Formula, Space group, System, Theory, Remark, Result
IrPt3, Pm-3m, "neutral H interstitial defect (H_i), 32-atom simulation cell", HSE06, -, density of states within about 0.4 eV of the Fermi level 0.987 states/eV per atom
NaMg7C12, C2/m, pair in the close arrangement, PBEsol, doubtful, calculated gap between filled and empty levels 0.000 eV
SrRu2IrGa4, R-3m, "Pt on the Ir site (Pt_Ir), 1 of 4 replaced", r2SCAN, -, density of states within about 0.4 eV of the Fermi level 0.475 states/eV per atom
HfZr2NbS8, C2/m, "2D sheet, 2-layer-thick film", rev-vdW-DF2, -, density of states within about 0.2 eV of the Fermi level 0.329 states/eV per atom